Computed values

1. bare α-Al2O3(0001), ordered monolayer of the carboxylic acid C11H5F17O2 (R-COOH → RCOO* + H*, R = 1H,1H,2H,2H-perfluorodecyl, H* on a surface anion), 2.56 molecules per nm², 1 per cell: BEEF-vdW on rev-vdW-DF2 geometries (remark: not checked against measurements) ΔE_rxn per molecule (vs uncoated surface + gas, negative if favourable) -2.86 eV
2. (111) face of bare copper, ordered monolayer of the carboxylic acid C7H5F9O2 (R-COOH → RCOO* + ½ H2, R = 1H,1H,2H,2H-perfluorohexyl), 2.6 molecules per nm², 1 per cell: optB88-vdW on rev-vdW-DF2 geometries (remark: not checked against measurements) ΔE_rxn per molecule (vs uncoated surface + gas, negative if favourable) -1.19 eV